Computed values

| crystal | space group | method | direction-averaged plasma frequency [eV] |
|---|---|---|---|
| monoclinic Ni₃Ta | - | r2SCAN, from the Fermi surface | 2.74 |
| Lu₃BC₃ | Cmcm, No. 63 | r2SCAN+rVV10, from the Fermi surface | 2.18 |
| La3Ac3B2N7 | Cm | r2SCAN+rVV10, from the Fermi surface | 1.73 |
| NiSb2 | Pa-3 | r2SCAN, from the Fermi surface | 2.69 |
| Zr₃AsTe₃ | P6₃/m, No. 176 | r2SCAN+rVV10, from the Fermi surface | 1.94 |
| Ba3Pd2Bi2S | R-3m | r2SCAN, from the Fermi surface | 3.42 |
| Tl₅Y₂O₂ | I4/mmm, No. 139 | r2SCAN+rVV10, from the Fermi surface | 5.04 |
| Mg₇Ge₄ | P-43m, No. 215 | r2SCAN, from the Fermi surface | 3.46 |
| FGaT | P6₃/mmc, No. 194 | r2SCAN+rVV10, from the Fermi surface | 3.09 |
| TaZrTe₆ | Pm, No. 6 | r2SCAN+rVV10, from the Fermi surface | 4.16 |
| ReLu₄Te₂ | I4/mcm, No. 140 | r2SCAN+rVV10, from the Fermi surface | 2.39 |
| Ga₂Rh₃Y | P6/mmm, No. 191 | r2SCAN+rVV10, from the Fermi surface | 5.00 |